Calculated properties

| Crystal | Space group | Case | Theory | Result | experiment |
|---|---|---|---|---|---|
| Ti2TcO6 | Pnnm, no. 58 | (100)-oriented surface | r2SCAN | surface energy 1.24 J/m2 | - |
| Cu2CdSiS4 | I-42m, no. 121 | - | derived from AFQMC on cohesion (with the RPA's size correction) | correlation contribution to the cohesive energy 1.73 eV per atom | - |
| YCF7 | P21 | - | r2SCAN+rVV10 | volume 12.6 Å³/atom | - |
| AcSbS3 | P21/c, no. 14 | - | PET-OMat, harmonic, on a structure that the potential relaxed and DFT didn't | lowest optical phonon at Γ (negative if imaginary) by a learned potential 37 cm⁻¹; highest phonon at Γ without the LO shift by a learned potential 337 cm⁻¹; lowest phonon among the waves that double the cell (negative if imaginary) by a learned potential 19 cm⁻¹; most imaginary phonon (negative, or 0 if there is none) by a learned potential 0 cm⁻¹; top of the phonon spectrum by a learned potential 348 cm⁻¹; mean phonon frequency by a learned potential 160 cm⁻¹ | - |
| In3N | P3m1, no. 156 | - | r2SCAN | volume 21.1 Å³/atom | - |
| Eu3Cu2Se4 | R-3m | - | HSE06 | formation energy -1.57 eV/atom | - |
| Cu2Al2O5 | P-1, no. 2 | - | r2SCAN | density 4.90 g/cm³; energy above competing phases 31 meV/atom; cohesive energy 5.39 eV/atom | - |
| Ba3Cu2O5 | P-1 | - | r2SCAN | formation energy -1.97 eV/atom | - |
| ScMgMn2Ge2 | P4mm | - | r2SCAN | shear modulus 56 GPa; Young's modulus 135 GPa | - |
| A15 Mo3Si | Pm-3n | - | r2SCAN | shear modulus 140 GPa; Young's modulus 357 GPa | Young's modulus 294.2 GPa (293 K) |
| La2Mg3Ge3 | Im-3m, no. 229 | spin-paired calculation | r2SCAN | formation energy -0.37 eV/atom | - |
| SiP2N4S | P21, no. 4 | - | r2SCAN | density 2.82 g/cm³; energy above competing phases 51 meV/atom; cohesive energy 4.78 eV/atom | - |
| LuOF | P21/c, no. 14 | - | r2SCAN | density 8.74 g/cm³; energy above competing phases -21 meV/atom; cohesive energy 6.83 eV/atom | - |
| MnSi2 | P4/mmm, no. 123 | - | r2SCAN | formation energy -0.19 eV/atom | - |
| Ca3Cu4O7 | Cmmm, no. 65 | - | r2SCAN+U | shear modulus 57 GPa; Young's modulus 150 GPa | - |
| AgInI4 | I-4, no. 82 | - | r2SCAN | volume 43.3 Å³/atom | - |